Computed values

Task: estimate the r2SCAN result for eta-Ti3N2 [R-3m].
Answer: theoretical density 5.11 g/cm3, signed distance to the hull of all other phases (positive above) 10 meV per atom, cohesive energy per atom 6.39 eV atom⁻¹ and electronic density of states at the Fermi level N(EF) 0.35 per eV per atom